Simulation summary

gadolinium-doped wurtzite Al0.67Sc0.33N (16.7% of cation sites), stress-free, one quasi-random Al24Sc16Gd8N48 cell by LDA (remark: the same calculation in HSE06 missed its lab check; 4f levels left out) -> calculated band gap (counting any defect levels) 2.55 eV
wurtzite GaN with Y on 8.33% of the cation sites, (0001) film at +3% biaxial strain, one quasi-random Ga44Y4N48 cell, lowest unconstrained path found for polarization reversal in 48 formula units by HSE06 on r2SCAN+rVV10 geometries -> calculated band gap (at the transition state) 2.61 eV
polar orthorhombic ZrO2 with Si substituting for 6.25% of the cations, (111) film at +1% biaxial strain, one quasi-random Zr30Si2O64 cell, uniform polarization reversal with the polar and spacer layers swapping roles by HSE06 on r2SCAN+rVV10 geometries (remark: the polar phase is strongly distorted) -> calculated band gap (at the transition state) 5.51 eV
antipolar o-ZrO2 (Pbca) with C substituted at 12.5% of the cation sites, stress-free, one quasi-random Zr28C4O64 cell by LDA (remark: not checked against measurements) -> calculated band gap (counting any defect levels) 3.09 eV
Li and In co-doped wurtzite ZnO (8.33% and 8.33% of cation sites, respectively), stress-free, one quasi-random Zn40Li4In4O48 cell by HSE06 (remark: this method missed its lab check) -> calculated band gap (counting any defect levels) 2.15 eV
polar orthorhombic ZrO2 (space group 29) with cation-site Al at 6.25% and compensating O vacancies on 1.56% of the O sublattice, stress-free, one quasi-random Zr30Al2O63 cell by HSE06 (remark: not checked against measurements) -> calculated band gap (counting any defect levels) 5.20 eV
polar orthorhombic ZrO2 (space group 29) with cation-site Sr at 6.25% and compensating O vacancies on 3.12% of the O sublattice, stress-free, one quasi-random Zr30Sr2O62 cell, lowest unconstrained path found for polarization reversal in 32 formula units by HSE06 on r2SCAN+rVV10 geometries -> calculated band gap (at the transition state) 5.19 eV
gadolinium-doped wurtzite Ga0.75Sc0.25N (4.17% of cation sites), stress-free, one quasi-random Ga34Sc12Gd2N48 cell by HSE06 on r2SCAN+rVV10 geometries (remark: this method missed its lab check; 4f levels left out) -> calculated band gap (counting any defect levels) 3.59 eV